DFT results

When CdSe (phase not stated) is measured, the band gap is 1.74 eV (bulk material). cubic cadmium selenide (I432, no. 211) was studied in HSE, where its calculated band gap equals 1.5 eV.
Within r2SCAN+rVV10, NiCo3S4 (Cm) is found to have a largest atomic moment of 0.53 μB, a magnetisation of 0.00 T and a size of the spin polarisation at Fermi level of 13 %.
orthorhombic NaZnAs (Pnma, no. 62) was studied in r²SCAN, where its shear modulus equals 32 GPa and its Young's modulus equals 80 GPa.
When TaO2 (P42/mnm) is measured, the density is 9950 kg/m³. Within r²SCAN, rutile-type tantalum dioxide is found to have a density of 10.06 g/cm³, an energy above competing phases of 84 meV/atom, a cohesive energy of 7.35 eV/atom and a states at Fermi level of 0.37 per eV per atom.
Within r²SCAN, tetragonal CaPdN (P4_2/mmc, no. 131) is found to have a calculated band gap of 0.0 eV.
Fe2RhPd (I4/mmm) (double counting: fixed, bands: r2scan, kelvin: 600) was studied in r2SCAN+DMFT at 600 K with a fixed double counting, paramagnetic, where its paramagnet's gap by DMFT equals 0.0 eV, its paramagnet's largest lasting local moment along one axis by DMFT equals 2.79 μB and its largest instantaneous local moment along one axis by DMFT equals 2.95 μB.
trigonal Co5Si10Bi2 (P-3m1, no. 164) (no spin) was studied in r2SCAN+rVV10, where its density equals 6.39 g/cm³, its cohesive energy equals 4.93 eV/atom and its states at Fermi level equals 0.284 per eV per atom.
Within r²SCAN, the (11-22) surface of CaAlIO6 (P312) is found to have a surface energy of 1.3 J/m².